{"formula": "amorphous gallium zinc oxide with an atomic Ga:Zn ratio of 2:1", "case": "O atom (bonded to 2 Ga and 1 Zn; 3.20 Å from the defect) (the lower in coupling of 2 such) at an O vacancy (charge +2; the missing O was bonded to 3 Ga; nearest metals Ga at 1.9 Å, Ga at 1.9 Å, Ga at 2.1 Å, Ga at 3.2 Å and Zn at 3.5 Å)", "xc": "HSE06 on r2SCAN geometries", "remark": "such values missed their lab check; a learned potential made the glass; includes a lasting rearrangement of the glass; the sign means little, as η is near 1", "quadrupole coupling C_Q of ¹⁷O [MHz]": -5.60}
{"formula": "*(CH3)3CNH2 → *CH3C(CH2)(CH3)NH2 + *H on NH*-precovered Ru(0001), 7.9 NH* nm⁻²", "case": "supercell area of 1.02 nm²", "xc": "RPBE//rev-vdW-DF2", "energy of the transition state less that on the clean surface, both relative to the gas [eV]": 1.39}
{"formula": "gaseous CoCp(CO)(CNMe)", "case": "name: carbonyl(cyclopentadienyl)(methyl isocyanide)cobalt", "xc": "binary-encounter-Bethe (BEB) theory on G0W0 levels//ωB97X-D3(BJ)", "remark": "not checked against measurements", "peak total electron-impact ionization cross section [Å²]": 26.8, "electron energy at the peak of the ionization cross section [eV]": 83}
{"formula": "bare monoclinic ZrO2(-111)", "case": "O atom (bonded to 2 H, and to Zr of the surface; donating an H bond to O) of intact adsorbed H2O, coverage 0.75 per nm²", "xc": "HSE06 ΔSCF on r2SCAN+rVV10 geometries", "remark": "its lab check passed, but had no case like this; at best metastable, as a reacted form is lower", "core-level O 1s binding energy (from the vacuum level of the adsorbate-free surface, calibrated to one measured line) [eV]": 538.21, "core-level O 1s binding-energy shift (relative to the substrate's own line) [eV]": 3.03}
{"formula": "bare, unpassivated (10-10) AlN", "case": "I atom (in H2ISi; bonded to Si, and to Al of the surface) of reacted SiH2I2 (split into H2ISi (on Al and N) and I (on Al)), adsorbate coverage of 1.08 per nm²", "xc": "r2SCAN on r2SCAN+rVV10 geometries", "remark": "other products may be lower", "Bader charge of I (ground state) [e]": -0.63, "Bader charge of I (with the core hole, counting its charge) [e]": 0.03, "adsorbate's gain of Bader electrons with the core hole (which overstates the charge transfer)": 0.20}
{"formula": "first transition state for Si-O bond cleavage by F⁻ in the SiO2 cluster model SiF3-OSiH3 in water", "case": "no further explicit waters, etchant at 1 mol/L, associative path; at this point: Si-F forms", "xc": "ωB97M-V/SMD//B3LYP-D4", "remark": "the vibrations don't confirm a saddle", "Si-O Wiberg bond order (bond to the leaving group)": 0.78, "intrinsic atomic orbital charge on the central Si [e]": 2.14, "intrinsic atomic orbital charge on the leaving O [e]": -1.02, "Si-F Wiberg bond order (forming bond)": 0.05}
{"formula": "molybdenum disilicide", "sg": "I4/mmm", "case": "native Mo interstitial", "xc": "r²SCAN", "remark": "not checked against measurements; its lowest form is Mo on Si's site plus Si interstitial; a lower path may exist", "migration volume (in the basal plane) [Å³]": 0.6, "Vineyard attempt frequency (in the basal plane) [THz]": 16, "magnitude of the saddle's imaginary frequency (in the basal plane) [THz]": 2.8}
{"formula": "cell of 16 CaO formula units in the NaCl structure with 1 Ba substituting for Ca", "case": "Im-3m, σ_ij = 0, pseudocubic a_pc ≤ b_pc ≤ c_pc", "xc": "PBEsol on r2SCAN+rVV10 geometries", "remark": "this method missed its lab check", "optical permittivity along a": 3.90, "optical permittivity along b": 3.90, "optical permittivity along c": 3.90}
{"formula": "ordered Hf0.5Zr0.5O2", "sg": "Pc", "case": "complex formed by interstitial H and Ta at the Hf position, polar orthorhombic phase, Hf and Zr in alternate (001) planes, charge -1, spin 1/2, about C1 symmetry, nucleus: Zr with 7 O at 2.03 to 2.27 Å, 3.42 Å from the atom with the most spin", "xc": "HSE", "remark": "hardly checked against measurements for such a metal; the isotropic part lacks core polarization", "axial ⁹¹Zr hyperfine coupling b (A∥ = a + 2b) [MHz]": 0.66}
{"formula": "5-coordinate surface site on α-AlF3(01-12)", "case": "ligand transfer F* + Al(C2H5)3 → C2H5* + AlF(C2H5)2, which hands C2H5 to a top Al atom (originally bonded to 5 F), 1.92 nm² supercell", "xc": "rev-vdW-DF2//r2SCAN+rVV10", "remark": "not checked against measurements; the product has a lower form", "reaction energy (from the separated reactants to the separated products) [eV]": 0.94, "desorption energy of the gaseous product [eV]": 2.05}
{"formula": "H_i defect in amorphous In-Sn oxide, cation ratio In:Sn = 9:1", "xc": "r²SCAN", "remark": "a learned potential made the glass; not checked against measurements; the RPA puts such levels lower in energy; some of its traps are shallow in r2SCAN, and may ionise in a larger cell", "standard deviation over sites of the transition level (+1/-1) [eV]": 0.26, "standard deviation over sites of the transition level (+1/-1, after any downhill hop at each charge) [eV]": 0.26}
{"formula": "saddle point for the gas-phase Sn(CH3O)2(CH3)2 + CH3OH → Sn(CH3O)3(CH3) + CH4 protonolysis reaction", "case": "reaction path with 2S+1 = 1", "xc": "ωB97X-D3(BJ)", "Sn-C distance (breaking bond) [Å]": 2.42, "Sn-C Mayer bond order (breaking bond)": 0.62, "H-O distance (breaking bond) [Å]": 1.18, "H-O Mayer bond order (breaking bond)": 0.47, "Sn-O distance (forming bond) [Å]": 2.14, "Sn-O Mayer bond order (forming bond)": 0.47}
{"formula": "Al(CH3)2Cl on Al-terminated RuAl(100) with a preadsorbed CH3 density of 6.5 × 10¹⁴ cm⁻²", "case": "supercell area of 1.07 nm²", "xc": "rev-vdW-DF2", "remark": "a rough estimate, and no saddle", "energy to press the molecule through the layer, relative to the gas [eV]": 0.30}
{"formula": "copper", "sg": "Fm-3m", "case": "atomic Br adsorbate on the (100)-oriented surface, unreconstructed vicinal (9 -1 1) face with terraces 11.4 Å across, ledges along [011] decorated with one Br per 7.6 Å, each binding to 2 edge-row Cu and 2 terrace Cu", "xc": "GGA-PBEsol", "height above the unrelaxed step edge [Å]": 1.77, "offset from the unrelaxed step edge towards the lower terrace [Å]": -1.18, "shortest Br-Cu distance [Å]": 2.50}
{"formula": "borosilicate glass (BSG) with 4 B atoms per 15 Si atoms (Si30B8O72 cell)", "case": "reaction Si-O + NH3 → Si-NH2 + H-O of one molecule with one Si-O bond, r(Si–O) = 1.62 Å, θ(Si–O–B) = 126°, one bond selected for low E_TS, attacked Si CN = 4 (O), leaving O CN = 1 (B) + 1 (Si)", "xc": "r2SCAN+rVV10", "remark": "the glass is a bond-switching model; the highest of 2 saddles; rough, as the saddle's unstable mode wasn't resolved; a higher saddle may lie on the way", "zero-point correction to the transition-state energy (relative to the free gas and the empty glass) [eV]": 0.06}
{"formula": "a shorted capacitor of polar (Pca21) ZrO2 (001) between Re(0001) electrodes", "case": "8 cation planes thick, hcp Re strained to fit the film, abrupt single-domain model, polarization counted from cubic fluorite", "xc": "r2SCAN+rVV10", "remark": "the same calculation in HSE06 missed its lab check; the electrode is strained by up to 6.0%", "electron barrier (interface that the polarization points away from) [eV]": 1.40, "electron barrier (interface that the polarization points toward) [eV]": 2.30, "hole barrier (interface that the polarization points away from) [eV]": 3.04, "hole barrier (interface that the polarization points toward) [eV]": 2.14}